According to DFT (LDA), a substitutional Se impurity at the S site (next to 3 Mo) in TiMoS4 (P-6m2) (1 out of 16) (remark: doubtful: it includes the strain energy of another functional's geometry) has a substitutional energy of 0.48 eV.